[HSE06] Bi2S3, sheet: CBM depth below vacuum = 5.11 eV
[PBE] GeTaVS6, 2D slab: CBM depth below vacuum = 5.45 eV
[HSE06@PBE] SnGeS2, 2D slab: CBM depth below vacuum = 3.61 eV
[RPBE] GeSe, 2D slab, fixed SnSe cell: CBM depth below vacuum = 3.69 eV
[PBE] HfSSe, 2D slab, -0.8% uniaxial strain along the shortest lattice vector: CBM depth below vacuum = 5.01 eV
[r²SCAN] W2S3Se, sheet, +0.5% uniaxial strain in its plane, at right angles to a shortest lattice vector (remark: doubtful): CBM depth below vacuum = 3.54 eV
[LDA+U] SbNbC2, sheet, on the lattice of SbVC2 (remark: doubtful): CBM depth below vacuum = 5.67 eV
[LAK] WS2, 2D slab: CBM depth below vacuum = 4.02 eV